Calculated properties

DFT (PBEsol) gives zinc replacing manganese in LaYMn<sub>4</sub>Si<sub>4</sub> (No. 123) (1 in 12) a mean density of states in a window of roughly ±0.4 eV centred on E<sub>F</sub> of 0.644 states/eV per atom, a spin polarisation near the Fermi level of -11.58 %, a total magnetization of the cell of 18.66 μ_B and a largest atomic spin magnetic moment of 2.045 μ_B.
r2SCAN+SOC gives a neutral missing scandium atom in Sc<sub>6</sub>Sn<sub>2</sub>O (No. 225) (36-atom cell) a mean density of states in a window of roughly ±0.4 eV centred on E<sub>F</sub> of 1.091 states/eV per atom.